Task: estimate the DFT (PBEsol) result for BaCu₂O₂ (I4₁/amd).
Answer: theoretical band gap 1.26 eV

Task: estimate the TPSS result for Zr₂TaNb₂Fe (C2/m).
Answer: theoretical band gap 0.00 eV

Q: What does HSE06 hybrid DFT give for Co₂Pd₃Ni (P3m1)?
A: The theoretical band gap is 0.00 eV.

Task: estimate the HSE06 hybrid DFT result for Ti₂Fe₃Pt₄ (C2/m).
Answer: theoretical band gap 0.00 eV